Computed values

When Au2 Ce1 Sn2 in I4/mmm, No. 139 is calculated with HSE06, the spin polarization near the Fermi level is -0.53 %.
We ran r2SCAN on Al2 Co1 Sn1 in P6₃/mmc, No. 194 and found that its ΔE_f is 0.01 eV atom⁻¹.
We ran PET-OMAD-S (machine-learned potential) on Al5 Sr2 Zn3 in P-4m2, No. 115 (+1.5% biaxial strain parallel to (110)) and found that its average volume per atom is 20.9 Å³ per atom.
We ran AM05 on In1 N1 Zr3 in Pm-3m, No. 221 (-3% [001] uniaxial strain, lateral dimensions fixed) and found that its axial stress under uniaxial loading (tensile positive) is -6.070 GPa.